Calculated properties

At the r2SCAN+rVV10 level, tetrakis(ethylmethylamido)hafnium adsorbed on TiN(111) capped with a complete NH layer in place of the next N layer (1.47 nm² supercell) shows a shortest H(molecule)–H(surface) distance of 2.02 Å and a Bader charge of the adsorbate of 0.00 e. According to r2SCAN+rVV10, H2 adsorbed on Si(100)-(2×1), with one H on each dimer atom, carrying the product of Si-H* + Ru(cymene)(chd) → Si-Ru(cymene)(chd·H)* (1.18 nm² cell) (remark: the precursor's own reaction is doubtful) has a shortest H(molecule)–H(surface) distance of 2.46 Å.